Calculated properties

MACE-MPA-0+D3(BJ) (machine-learned potential) gives MgZnCdHgTe₄ (space group I4̄) an atomic volume of 33.0 Å3/atom.
LDA gives the (010) face of NaBH₃ (space group P1̄) (d_slab = 12.7 Å) a calculated min. direct gap of 4.455 eV.
PBEsol gives the (11-20) surface of Ga3AlAs3Sb (space group R3m) (8.2 Å film) a calculated Eg of 0.80 eV.
r2SCAN predicts that Ti2RuNiGe2 (space group Pmn21) has a length of lattice vector a of 3.820 Å, a cell parameter along the b axis of 6.288 Å and a c of 7.251 Å.
HSE06 predicts that an antimony atom occupying a germanium lattice site (Sb_Ge) in BaAu₃Ge (space group C2/m) (substitution level 1/6) has a ΔE_sub of 0.06 eV.
MGGAC predicts that the (010) face of Li₃BrI₂ (space group Imm2) (d_slab = 13.1 Å) has an electron affinity (EA) of 1.52 eV.
PBEsol predicts that a lead atom occupying a tin lattice site (Pb_Sn) (next to 6 Nb and 6 Sn) in TiNbCSn (space group P6̄m2) (substitution level 1/8) has a ΔE_sub of 0.79 eV.
HSE06 gives substitutional tin (Sn_Te) in tellurium (space group P3₁21) (substitution level 1/27) a calculated largest spacing between adjacent energy levels near the Fermi level of 0.262 eV and a calculated occupied-unoccupied gap of 0.000 eV. In experiments on undoped Te (P3121), the band gap is 0.34 eV (direct).